Simulation summary

Ga3NPSb (Imm2), (100) facet, 7.3 Å film
functional: DFT (LDA)
work function Φ: 4.59 eV

NbWNi2Ge2 (Pmn21)
functional: DFT-PBEsol
atomic volume: 13.6 Å³ per atom

MnAl6Si2 (P-62m), (10-10) facet, 5.9 Å film
functional: HSE12s
mean density of states in a window of roughly ±0.2 eV centred on E_F: 0.291 states/eV per atom
maximum local spin moment: 3.380 Bohr magnetons

GaBP2 (Pm), Li_{i}^{0}, 24-atom cell, from the pure elements
functional: TPSS
remark: doubtful: it includes the strain energy of another functional's geometry
energy of formation: 0.94 eV

Ni3AuSn6 (R-3m), (11-20) facet, 6.4 Å film
functional: DFT-PBEsol
work function Φ: 4.46 eV

Cd2HgS2Se (I-4m2), neutral Se-on-S antisite, 30-atom cell, from the pure elements
functional: DFT-HSE06
remark: doubtful: it includes the strain energy of another functional's geometry
energy of formation: -0.08 eV

Rh4BiP3S4 (R3)
functional: SCAN+rVV10
remark: doubtful: it includes the strain energy of another functional's geometry
formation enthalpy: -0.72 eV per atom

InAl7As8 (R3m)
functional: DFT-r2SCAN
lattice parameter a: 4.050 Å
lattice constant c: 79.48 Å

Sr3RhIn3Sn2 (P31m), Va_{In}^{0}, 27-atom cell
functional: DFT-PBEsol
remark: doubtful: the average over energy may be far from the value at the Fermi level itself, and can even change the other way
mean density of states in a window of roughly ±0.4 eV centred on E_F: 0.560 states/eV per atom

IrCo2Ni2Al5 (P4mm)
functional: PET-OMat-S (machine-learned potential)
bulk modulus K: 174 GPa

PtPd5As (P4/mmm)
functional: DFT-r2SCAN
atomic volume: 15.7 Å³ per atom

double perovskite Ca2CoTeO6, Va_{O}^{0} (site 1 of 3), 40-atom cell
functional: DFT-r2SCAN
total magnetic moment per cell: 12 Bohr magnetons
maximum local spin moment: 2.606 Bohr magnetons

NaBa2Ta3O9 (P-3m1), N_{O} (4-fold site), 1 in 18
functional: DFT-HSE06
mean density of states in a window of roughly ±0.4 eV centred on E_F: 0.158 states/eV per atom

NiCuAl2 (Fm-3m), (110) facet, 8.2 Å film
functional: HISS
remark: doubtful: it includes the strain energy of another functional's geometry
γ_surf: 1.51 J/m^2

Ca2ZrO4 (Pbam), (100) facet, 11.4 Å film
functional: DFT-PBEsol
electron affinity: 2.95 eV

Sc3Rh4Ga (R-3m), Cu_{Rh} (8-fold site), 1 in 16
functional: MS1
mean density of states in a window of roughly ±0.4 eV centred on E_F: 0.361 states/eV per atom

Ag2HgBr4 (silver tetrabromomercurate(II)) (I-42m), (101) facet, 10.7 Å film
functional: DFT (LDA)
electron affinity: 5.23 eV

MgNiZn11 (P-1), Co_{Zn} (next to 10 Zn), 1 in 22
functional: DFT-r2SCAN
mean density of states in a window of roughly ±0.4 eV centred on E_F: 0.293 states/eV per atom

Cs2SnBrI3 (Immm), (100) facet, 11.5 Å film
functional: DFT-PBEsol
VBM depth below vacuum: 4.59 eV

Ti2Nb3N5 (I4/mmm)
functional: SevenNet-0 (machine-learned potential)
remark: without LO-TO splitting
highest phonon wavenumber at q = 0 (without LO–TO splitting): 553 1/cm

CoPtGe4 (R-3m), (11-20) surface, 4.1 Å film
functional: DFT-HSE06
mean density of states in a window of roughly ±0.2 eV centred on E_F: 0.346 states/eV per atom

Cd3HgSn2Si2P8 (C2)
functional: PBE0
remark: doubtful: it includes the strain energy of another functional's geometry
formation energy referenced to the Ama2 phases of Hg2SnSiP4 and Cd2SnSiP4: -1.287 meV/atom

HfZrCSb (P63mc), neutral C interstitial, 32-atom cell
functional: DFT-r2SCAN
greatest distance moved by any host atom: 0.639 Å

RuIrPd (P3m1), (11-20) facet, 6.8 Å film
functional: r2SCAN+SOC
remark: doubtful: it includes the strain energy of another functional's geometry
γ_surf: 2.68 J/m^2

CaCoC2O6 (R-3), neutral Co vacancy, 40-atom cell
functional: HSEsol
remark: doubtful: the result may have an error that comes from the set-up or the analysis
calculated widest DOS gap near the Fermi level E_F: 1.702 eV

SrPtIn (P-62m), (10-10) surface, 19.7 Å film
functional: DFT-HSE06
calculated band gap: 0.00 eV

ZrNi2Sn (Fm-3m), (110) surface, 4.4 Å film
functional: DFT-r2SCAN
work function Φ: 4.08 eV

Ta2PtAl3 (P63/mmc)
functional: DFT-PBEsol
bulk modulus K: 191 GPa

HfNbAg (P4/nmm)
functional: PET-OMat-S (machine-learned potential)
lowest zone-centre optic mode frequency (negative when imaginary): 64.22 1/cm

Ta5Si3 (pentatantalum trisilicide) (Fmmm), Pb_{Ta} (11-fold site), 1 in 20
functional: rVV10
mean density of states in a window of roughly ±0.4 eV centred on E_F: 0.398 states/eV per atom

MgCdZnTe3 (Imm2), (100) facet, 8.9 Å film
functional: PET-OMat-S (machine-learned potential)
γ_surf: 0.23 J/m^2

BeCdSe2 (I-42d), Va_{Cd}^{0}, 32-atom cell
functional: DFT-r2SCAN
total magnetic moment per cell: 2 Bohr magnetons
maximum local spin moment: 0.294 Bohr magnetons